Simulation summary

AM05 gives Mn(Ta)[0] in cubic Ta₃Mn [Pm3̄n] (supercell size: 32 atoms, chemical potential limit: Mn-rich) (remark: doubtful: it includes the strain energy of another functional's geometry) a formation energy of 0.3 eV.

HSE06 predicts that the (110) surface plane of cubic CsBaIrH₆ [F4̄3m] (11.7 Å slab) has a separation of the film's two opposite outermost atomic planes of 10.93 Å and a shortest nearest-neighbor distance of 1.660 Å.

PET-OMat-S (machine-learned potential) predicts that rhombohedral YScSe₂ [R3m] has an atomic volume of 22 A^3/atom.

HSE06 predicts that rhombohedral calcium ruthenium trioxide (CaRuO₃) [R3̄c] (remark: doubtful) has a maximum atom-resolved spin moment of 1.294 Bohr magnetons.

LDA gives monoclinic In₂BiSbTe₄ [P2/m] a calculated energy gap between occupied and unoccupied states of 0.000 eV.

HSE06+D3(BJ) gives a sheet of Cu2MoCl6 [R3] (1 layer) (remark: doubtful: it includes the strain energy of another functional's geometry) a formation energy of -0.7 eV atom⁻¹.

r²SCAN gives Mo3Ge4Si2 [C2/m] a lattice parameter along the a axis of 8.701 Å, a cell parameter along the b axis of 3.278 Å and a length of lattice vector c of 9.863 Å.

HSE06 predicts that Hᵢ[0] in rhombohedral Ca₃La₂ [R3̄m] (supercell size: 35 atoms, chemical potential limit: Ca-rich) (remark: doubtful: it includes the strain energy of another functional's geometry) has a formation energy of -0.7 eV.

HSE06 predicts that Agᵢ[0] in orthorhombic Sr₅Ag₃ [Fmmm] (32-atom simulation cell) has a DOS within ~0.4 eV of EF of 0.581 states/eV per atom.

SevenNet-0 (machine-learned potential) predicts that tetragonal HfFe₂Al [P4/mmm] has a bulk modulus B0 of 141 GPa.

PBEsol predicts that V(Sn)[0] (next to 4 Si) in triclinic Sn₂GeSi₉ [P1] (24-atom supercell, referenced to the pure elements) (remark: doubtful) has a formation energy of 2.8 eV.

r²SCAN gives a neutral Cs vacancy in Cs2IrPdO6 [P-3m1] (30-atom cell) (remark: not the ground state) a net spin magnetisation per cell of 8 Bohr magnetons and a maximum atom-resolved spin moment of 1.135 Bohr magnetons.

HSE06 predicts that the (10-10) surface of Fr3OI [P63/mmc] (21.1 Å film) has a calculated lowest direct band-gap energy E_dir of 2.369 eV.

r²SCAN predicts that CaLa4Zn5 [P4/mmm] has a formation energy of -0.3 eV atom⁻¹.

HSE03 predicts that the (110) surface plane of monoclinic Y₃Cu₂Zn₄ [C2/m] (7.9 Å slab) (remark: doubtful: it includes the strain energy of another functional's geometry) has a γ_surf of 1.2 J/m².

PBEsol predicts that monoclinic AuSbTe [C2/m] has a bulk modulus B0 of 46 GPa.